Simulation summary

1. AuLu2Hf in P4/mmm: DFT (r2SCAN) density of states within about 0.2 eV of the Fermi level 0.821 states/eV per atom, mean Fermi velocity 3.536 10⁵ m/s
2. InTi in P4/mmm: TM volume 18.6 Å³ per atom
3. SnIrCa in P4/nmm, +1.5% biaxial strain in the (001) plane: DFT (r2SCAN) theoretical band gap 0.00 eV
4. SnPb2MgS4 in P2/m: DFT-PBEsol volume 23.2 Å³ per atom
5. Ti2CrFe in Fm-3m: v2-sregTM density of states within about 0.2 eV of the Fermi level 1.000 states/eV per atom, mean Fermi velocity 3.055 10⁵ m/s, spin polarisation near the Fermi level -77.07 %, largest spin moment on one atom 1.726 μB
6. Al4Se3S2 in C2/m: DFT (r2SCAN) energy of formation -0.82 eV per atom
7. ordered CsK0.75Rb0.25Te in P-43m: DFT-PBEsol energy of formation -0.99 eV per atom
8. RhAgCdH6 in F-43m: DFT (r2SCAN) volume 9.0 Å³ per atom